## cubic Y2O3 in Ia-3, Sc on Y's site, charge +1, spin 1/2, on the Y site with 6 O at a mean 2.28 Å, about C1 symmetry, nucleus: Sc with 6 O at 2.07 to 2.29 Å, part of the defect, 2.29 Å from the atom with the most spin
HSE results
net spin on the atom (in its Voronoi cell): -0.011 electrons
net s spin on the atom (in its PAW sphere): -0.001 electrons
net p spin on the atom (in its PAW sphere): -0.002 electrons
net d spin on the atom (in its PAW sphere): -0.009 electrons

## 3C-SiC, Mg at the Si position (Mg_{Si}), 3C polytype, charge -1, spin 1/2, about C3v symmetry, nucleus: Si with 4 C at 1.82 to 1.90 Å, 3.78 Å from the atom with the most spin, mean of 6 alike
HSE results
net spin on the atom (in its Voronoi cell): -0.001 electrons
net p spin on the atom (in its PAW sphere): -0.001 electrons

## zinc-blende SiGe, Pd at the Si position (Pd_{Si}), an ordered alloy, charge -1, spin 1/2, about C1 symmetry, nucleus: Si with 4 Ge at 2.40 to 2.41 Å, 3.79 Å from the atom with the most spin
r2SCAN on HSE06 geometries results
remark: not the lowest state that a search found; the ground state is unsure; sensitive to the k-mesh
net spin on the atom (in its Voronoi cell): 0.045 electrons

## monoclinic HfO2, C–Sn defect pair (C_{O}–Sn_{Hf}), charge -1, spin 1/2, on the O site with 4 Hf at a mean 2.20 Å, about C1 symmetry, nucleus: Hf with 6 O at 2.06 to 2.27 Å and 1 C at 2.28 Å, 2.28 Å from the atom with the most spin
HSE results
remark: this charge is never the stable one
net spin on the atom (in its Voronoi cell): -0.001 electrons
net d spin on the atom (in its PAW sphere): -0.003 electrons

## GaP (gallium phosphide), Mg–Mg defect pair (Mg_{Ga}–Mg_{Ga}), charge -1, spin 1/2, about C2v symmetry, nucleus: P with 4 Ga at 2.35 to 2.37 Å, 3.76 Å from the atom with the most spin, mean of 4 alike
r2SCAN on HSE06 geometries results
remark: probably depends on the cell's size
net spin on the atom (in its Voronoi cell): 0.022 electrons

## hexagonal La2O3 in P-3m1, #164, Ti at the La position (Ti_{La}), charge +2, spin 1/2, about Cs symmetry, nucleus: Ti with 4 O at 1.82 to 1.84 Å, part of the defect, 3.32 Å from the atom with the most spin
DD-PBE0 on HSE06 geometries results
net spin on the atom (in its Voronoi cell): -0.008 electrons

## rutile SnO2 in P42/mnm, Co on Sn's site, charge 0, spin 1/2, about D2h symmetry, nucleus: Sn with 6 O at 2.04 to 2.11 Å, 3.66 Å from the atom with the most spin, mean of 4 alike
DD-PBE0 on HSE06 geometries results
net spin on the atom (in its Voronoi cell): 0.000 electrons

## theta-Al2O3, Mg–H defect pair (Mg_{Al}–H_{i}), charge -1, spin 1/2, on the Al site with 6 O at a mean 1.93 Å, about C1 symmetry, nucleus: Al with 4 O at 1.77 to 1.79 Å and 1 H at 1.99 Å, 1.99 Å from the atom with the most spin
PBEsol on HSE06 geometries results
remark: this charge is never the stable one
net spin on the atom (in its Voronoi cell): 0.039 electrons

## wurtzite GaN in P63mc, Mn on Ga's site next to a vacancy of N, charge +2, spin 3/2, about Cs symmetry, nucleus: Mn with 3 N at 1.90 to 1.91 Å, part of the defect and with the most spin
DD-PBE0 on HSE06 geometries results
remark: may be spin-contaminated
net spin on the atom (in its Voronoi cell): 3.628 electrons

## beta-Si3N4 in P6_3/m, #176, Ir at the Si position (Ir_{Si}), charge -1, spin 1, about Cs symmetry, nucleus: Si with 4 N at 1.66 to 1.73 Å, 3.17 Å from the atom with the most spin
DD-PBE0 on HSE06 geometries results
remark: the ground state is unsure
net spin on the atom (in its Voronoi cell): 0.021 electrons

## bixbyite In2O3 in Ia-3, Mo on In's site next to interstitial F, charge +1, spin 1/2, on the In site with 6 O at a mean 2.19 Å, about C1 symmetry, nucleus: F with 1 Mo at 2.07 Å, 2 In at 2.21 to 2.37 Å and 2 O at 2.30 to 2.36 Å, part of the defect, 2.07 Å from the atom with the most spin
HSE results
net spin on the atom (in its Voronoi cell): 0.018 electrons
net p spin on the atom (in its PAW sphere): 0.003 electrons

## HfZrO4 (hafnium zirconium oxide) in Pc, #7, Al–W defect pair (Al_{Zr}–W_{Hf}), polar orthorhombic phase, Hf and Zr in alternate (001) planes, charge -1, spin 1, about C1 symmetry, nucleus: W with 7 O at 2.02 to 2.27 Å, part of the defect and with the most spin
HSE results
net spin on the atom (in its Voronoi cell): 1.524 electrons
net s spin on the atom (in its PAW sphere): 0.071 electrons
net p spin on the atom (in its PAW sphere): 0.005 electrons
net d spin on the atom (in its PAW sphere): 1.456 electrons
net f spin on the atom (in its PAW sphere): 0.001 electrons

## α-quartz SiO2 in P3_221, #154, Al–Hf defect pair (Al_{Si}–Hf_{Si}), charge 0, spin 1/2, about C1 symmetry, nucleus: Si with 4 O at 1.60 to 1.62 Å, 3.48 Å from the atom with the most spin
PBEsol on HSE06 geometries results
remark: HSE06, which gave the structure, may spread the hole too far
net spin on the atom (in its Voronoi cell): 0.000 electrons

## HfSiO4 in I41/amd, B on Si's site next to Y on Hf's site, charge -1, spin 1/2, about Cs symmetry, nucleus: O with 1 B at 1.48 Å, 1 Hf at 2.20 Å and 1 Y at 2.44 Å, with the most spin
r2SCAN on HSE06 geometries results
net spin on the atom (in its Voronoi cell): 0.462 electrons

## C in Fd-3m, Hg on C's site, charge 0, spin 1, about C2v symmetry, nucleus: Hg with 4 C at 1.91 to 1.96 Å, part of the defect, 1.96 Å from the atom with the most spin
HSE results
net spin on the atom (in its Voronoi cell): 0.285 electrons
net s spin on the atom (in its PAW sphere): -0.018 electrons
net p spin on the atom (in its PAW sphere): 0.269 electrons
net d spin on the atom (in its PAW sphere): 0.152 electrons

## Si, Au–In defect pair (Au_{Si}–In_{Si}), charge -1, spin 1/2, about Cs symmetry, nucleus: Si with 4 Si at 2.36 Å, 3.82 Å from the atom with the most spin, mean of 2 alike
DD-PBE0 on HSE06 geometries results
net spin on the atom (in its Voronoi cell): 0.029 electrons

## GaAs (gallium arsenide), N–O defect pair (N_{As}–O_{As}), charge 0, spin 1/2, about Cs symmetry, nucleus: Ga with 1 N at 2.07 Å and 2 As at 2.55 Å, with the most spin
PBEsol on HSE06 geometries results
remark: this charge is never the stable one
net spin on the atom (in its Voronoi cell): 0.336 electrons

## AlN (aluminum nitride), Zn–Zr defect pair (Zn_{Al}–Zr_{Al}), charge -1, spin 1/2, about Cs symmetry, nucleus: Zn with 4 N at 1.99 to 2.06 Å, part of the defect, 2.87 Å from the atom with the most spin
PBEsol on HSE06 geometries results
net spin on the atom (in its Voronoi cell): 0.022 electrons

## InP (indium phosphide), Ge at the P position (Ge_{P}), charge 0, spin 1/2, about C1 symmetry, nucleus: In with 3 P at 2.56 to 2.57 Å and 1 Ge at 2.57 Å, 2.57 Å from the atom with the most spin
r2SCAN on HSE06 geometries results
remark: sensitive to the k-mesh
net spin on the atom (in its Voronoi cell): -0.002 electrons

## ZrSiO4 in I41/amd, La on Zr's site next to N on O's site, charge 0, spin 1, about Cs symmetry, nucleus: La with 7 O at 2.30 to 2.47 Å and 1 N at 2.67 Å, part of the defect, 2.67 Å from the atom with the most spin
DD-PBE0 on HSE06 geometries results
remark: the ground state is unsure
net spin on the atom (in its Voronoi cell): 0.024 electrons

## m-ZrO2, Mg–Ta defect pair (Mg_{Zr}–Ta_{Zr}), charge -2, spin 1/2, about C1 symmetry, nucleus: Zr with 7 O at 2.06 to 2.28 Å, 3.45 Å from the atom with the most spin
DD-PBE0 on HSE06 geometries results
net spin on the atom (in its Voronoi cell): 0.013 electrons

## anatase TiO2 in I41/amd, Co on Ti's site, charge +2, spin 3/2, about C1 symmetry, nucleus: Ti with 6 O at 1.86 to 2.32 Å, 3.13 Å from the atom with the most spin
r2SCAN on HSE06 geometries results
remark: a lower, rearranged state exists
net spin on the atom (in its Voronoi cell): -0.017 electrons

## MgO (magnesium oxide), Hf at the Mg position (Hf_{Mg}), charge 0, spin 1, about C2h symmetry, nucleus: Hf with 6 O at 2.19 to 2.22 Å, part of the defect and with the most spin
PBEsol on HSE06 geometries results
remark: another electronic state than HSE06's; not a gapped ground state in this method
net spin on the atom (in its Voronoi cell): 0.848 electrons